{"formula": "In2GeS", "sg": "I-42d", "xc": "r²SCAN+rVV10", "vibrational free energy (50 K) [meV/atom]": 28, "vibrational free energy (100 K) [meV/atom]": 22, "vibrational free energy (200 K) [meV/atom]": -1, "vibrational free energy (298 K) [meV/atom]": -35, "vibrational free energy (600 K) [meV/atom]": -182, "vibrational free energy (1000 K) [meV/atom]": -437}
{"formula": "Mg2VO3(PO4)", "sg": "Cm", "xc": "DFT-r2SCAN", "vibrational free energy (50 K) [meV/atom]": 86, "vibrational free energy (100 K) [meV/atom]": 85, "vibrational free energy (200 K) [meV/atom]": 78, "vibrational free energy (298 K) [meV/atom]": 64, "vibrational free energy (600 K) [meV/atom]": -9, "vibrational free energy (1000 K) [meV/atom]": -158}
{"formula": "NdBi2O4Cl", "sg": "P4/mmm", "xc": "DFT-r2SCAN", "vibrational free energy (50 K) [meV/atom]": 46, "vibrational free energy (100 K) [meV/atom]": 43, "vibrational free energy (200 K) [meV/atom]": 27, "vibrational free energy (298 K) [meV/atom]": 3, "vibrational free energy (600 K) [meV/atom]": -112, "vibrational free energy (1000 K) [meV/atom]": -323}
{"formula": "Ba3In2O5Se", "sg": "P4/mmm", "xc": "DFT-r2SCAN", "vibrational free energy (50 K) [meV/atom]": 40, "vibrational free energy (100 K) [meV/atom]": 36, "vibrational free energy (200 K) [meV/atom]": 17, "vibrational free energy (298 K) [meV/atom]": -12, "vibrational free energy (600 K) [meV/atom]": -141, "vibrational free energy (1000 K) [meV/atom]": -370}